We ran transition-state theory on ωB97M-V//r2SCAN+rVV10 on the reaction Mo(cht)(CO)3 → Mo(cht)(CO)2* + CO (Mo(cht)(CO)3 = tricarbonyl(cycloheptatriene)molybdenum) at a full inhibitor layer of acetic acid (bound by AcOH + OH* → C2H3O2* + H2O; 3.4 per nm²) on amorphous SiO2 film surface with an areal OH density of 4.1/nm² (1.45 nm² periodic slab, gas held at 10 Pa) (remark: not checked against measurements; a spectator ligand has slipped on or left its metal; a structure isn't fully relaxed; from a constrained structure, not a true saddle; one patch of a glass that a learned potential made; the separated products may be too high; the slab has a lower form; with estimated vibrations) and found that its log10 of net reaction events per site per second at 150 °C, disregarding competing reactions is -20.0, its log10 of net reaction events per site per second at 250 °C, disregarding competing reactions is -16.4 and its log10 of net reaction events per site per second at 350 °C, disregarding competing reactions is -14.0.
We ran transition-state theory on rev-vdW-DF2//r2SCAN+rVV10 on the reaction Hf(NMe2)4 → Hf(NMe2)3* + NMe2* (Hf(NMe2)4 = tetrakis(dimethylamido)hafnium) at a full inhibitor layer of butanal (bound by butanal → C4H7O* + ½ H2; 4.0 per nm²) on bare (110) face of tungsten (1.48 nm² periodic slab, gas held at 10 Pa) (remark: not checked against measurements; a higher saddle may lie on the way; the inhibitors move aside, over an unknown barrier; with estimated vibrations) and found that its log10 of net reaction events per site per second at 150 °C, disregarding competing reactions is -41.2, its log10 of net reaction events per site per second at 250 °C, disregarding competing reactions is -34.7 and its log10 of net reaction events per site per second at 350 °C, disregarding competing reactions is -30.2.
We ran transition-state theory on r2SCAN+rVV10 on the reaction [C6H17N2Si]* + Ru(EtCp)(NC4H4) → EtCp* + [C6H17N2Si]Ru(NC4H4)* (Ru(EtCp)(NC4H4) = (ethylcyclopentadienyl)(pyrrolyl)ruthenium) at a full inhibitor layer of bis(dimethylamino)dimethylsilane (bound by SiMe2(NMe2)2 → SiC6H17N2* + ½ H2; 1.9 per nm²) on bare Ru(0001) (1.57 nm² cell, gas at 10 Pa) (remark: not checked against measurements; from a constrained structure, not a true saddle; the final products' energy is unknown; with estimated vibrations) and found that its log10 of net reaction events per site per second at 150 °C, disregarding competing reactions is -42.3, its log10 of net reaction events per site per second at 250 °C, disregarding competing reactions is -34.5 and its log10 of net reaction events per site per second at 350 °C, disregarding competing reactions is -29.2.
We ran transition-state theory on HSE06-D3(BJ)//r2SCAN+rVV10 on the reaction C3H9OSi* + H* → C3H10OSi at a full inhibitor layer of (dimethylamino)trimethylsilane (bound by SiMe3(NMe2) + H* → SiC3H9* + C2H7N; 2.5 per nm²) on amorphous HfO2 with 6.7 OH per nm² (1.19 nm² cell) (remark: r2SCAN+rVV10 missed its lab check on layers' densities and losses; one patch of a glass that a learned potential made) and found that its log10 of net reaction events per site per second at 150 °C, disregarding competing reactions is -8.2, its log10 of net reaction events per site per second at 250 °C, disregarding competing reactions is -3.1, its log10 of net reaction events per site per second at 350 °C, disregarding competing reactions is 0.3 and its log10 of net reaction events per site per second at 450 °C, disregarding competing reactions is 2.7.
When the reaction Et2S → C4H9S* + H* (by C-H scission, on the surface's metal atoms; Et2S = diethyl sulfide) on clean (100)-oriented TiN surface (1.16 nm² periodic slab, gas held at 10 Pa) is calculated with transition-state theory on optB88-vdW//r2SCAN+rVV10 (remark: r2SCAN+rVV10 missed its lab check on sticking probabilities; assumes that the H is carried off; with estimated vibrations), the log10 of net reaction events per site per second at 150 °C, disregarding competing reactions is -5.0, the log10 of net reaction events per site per second at 250 °C, disregarding competing reactions is -3.7, the log10 of net reaction events per site per second at 350 °C, disregarding competing reactions is -2.8 and the log10 of net reaction events per site per second at 450 °C, disregarding competing reactions is -2.2.
We ran transition-state theory on r2SCAN+rVV10 on the reaction MeSO3H → O3SMe* + H* (by O-H scission, opening one of the surface's Si-N bonds; MeSO3H = methanesulfonic acid) on a-Si3N4 surface bearing 4.3 NH2 groups and 4.3 NH groups per nm² (1.16 nm² periodic slab, gas held at 10 Pa) (remark: this method missed its lab check on sticking probabilities; a higher saddle may lie on the way; its edge-sharing tetrahedra may be unusually reactive; one patch of a glass that a learned potential made; the product can fall back, so it assumes a further step that takes 1 s; the slab has a lower form; with estimated vibrations) and found that its log10 of net reaction events per site per second at 150 °C, disregarding competing reactions is 1.3, its log10 of net reaction events per site per second at 250 °C, disregarding competing reactions is -1.5, its log10 of net reaction events per site per second at 350 °C, disregarding competing reactions is -3.4 and its log10 of net reaction events per site per second at 450 °C, disregarding competing reactions is -4.8.
When the reaction Ru(tmm)(CO)3 → C7H5O3Ru* + H* (by C-H scission; Ru(tmm)(CO)3 = tricarbonyl(trimethylenemethane)ruthenium) at a full inhibitor layer of bis(dimethylamino)dimethylsilane (bound by SiMe2(NMe2)2 → SiC6H17N2* + ½ H2; 2.0 per nm²) on bare (110) face of molybdenum (1.54 nm² periodic slab, gas held at 10 Pa) is calculated with transition-state theory on optB88-vdW//r2SCAN+rVV10 (remark: not checked against measurements; an unconfirmed saddle; assumes that the H is carried off; the inhibitors move aside, over an unknown barrier; with estimated vibrations), the log10 of net reaction events per site per second at 150 °C, disregarding competing reactions is 3.8, the log10 of net reaction events per site per second at 250 °C, disregarding competing reactions is 2.6 and the log10 of net reaction events per site per second at 350 °C, disregarding competing reactions is 1.8.
We ran transition-state theory on rev-vdW-DF2//r2SCAN+rVV10 on the reaction C11H19O2* + H2O → Hthd + OH* at a full inhibitor layer of 2,2,6,6-tetramethyl-3,5-heptanedione (enol) (bound by Hthd → C11H19O2* + ½ H2; 1.3 per nm²) on bare (111) face of copper (1.48 nm² periodic slab, gas held at 10 Pa) (remark: r2SCAN+rVV10 missed its lab check on layers' densities and losses; includes a rearrangement of the surface) and found that its log10 of net reaction events per site per second at 150 °C, disregarding competing reactions is 1.3, its log10 of net reaction events per site per second at 250 °C, disregarding competing reactions is 2.1, its log10 of net reaction events per site per second at 350 °C, disregarding competing reactions is 2.6 and its log10 of net reaction events per site per second at 450 °C, disregarding competing reactions is 2.8.
We ran transition-state theory on rev-vdW-DF2//r2SCAN+rVV10 on the reaction N-H* + Hf(MeCp)2Me2 → N-Hf(MeCp)Me2* + MeCpH (Hf(MeCp)2Me2 = dimethylbis(methylcyclopentadienyl)hafnium) on AlN(0001) with 75% of the surface Al atoms bearing NH2 and 25% bearing NH3 (1.00 nm² periodic slab, gas held at 10 Pa) (remark: this method missed its lab check on sticking probabilities; a higher saddle may lie on the way; a lower path may exist; crowded by its periodic images; the polar slab has an unscreened field; with estimated vibrations) and found that its log10 of net reaction events per site per second at 150 °C, disregarding competing reactions is -25.7, its log10 of net reaction events per site per second at 250 °C, disregarding competing reactions is -21.2, its log10 of net reaction events per site per second at 350 °C, disregarding competing reactions is -18.1 and its log10 of net reaction events per site per second at 450 °C, disregarding competing reactions is -15.9.
When the reaction RuCpEt(CO)2 → Ru(C5H5)Et(CO)* + CO (RuCpEt(CO)2 = dicarbonyl(cyclopentadienyl)(ethyl)ruthenium) on amorphous Al2O3 film surface with an areal OH density of 7.2/nm² (1.11 nm² periodic slab, gas held at 10 Pa) is calculated with transition-state theory on HSE06-D3(BJ)//r2SCAN+rVV10 (remark: r2SCAN+rVV10 missed its lab check on sticking probabilities; includes a surface proton's move; one patch of a glass that a learned potential made; the slab has a lower form; with estimated vibrations), the log10 of net reaction events per site per second at 150 °C, disregarding competing reactions is -15.7, the log10 of net reaction events per site per second at 250 °C, disregarding competing reactions is -13.0, the log10 of net reaction events per site per second at 350 °C, disregarding competing reactions is -11.2 and the log10 of net reaction events per site per second at 450 °C, disregarding competing reactions is -9.9.